- Ta at the symmetric tilt GB in hcp Ru with boundary plane (11-21) and tilt axis [1-100], Ru-site substitution, solute areal density 1.19 nm⁻²: LAK + Landauer transport (remark: the same calculation in r2SCAN missed its lab check on pure metals' clean boundaries; may not be converged) increase in resistance-area product over the clean boundary 0.064 fΩ m², specific resistance (resistance × area) 0.462 fΩ m², average electron reflection coefficient 42.0 %, area-normalised Landauer conductance, G/A 0.9099 ×10¹⁵ S/m²
- O at the Σ19 (331)[1-10] symmetric tilt grain boundary in fcc Cu, interstitial solute, areal density 3.59 nm⁻²: r2SCAN + Landauer transport (remark: this method missed its lab check on pure metals' clean boundaries; the solute changed the boundary's structure; may not be converged) increase in resistance-area product over the clean boundary 0.152 fΩ m², specific resistance (resistance × area) 0.407 fΩ m², average electron reflection coefficient 32.0 %, area-normalised Landauer conductance, G/A 0.7868 ×10¹⁵ S/m²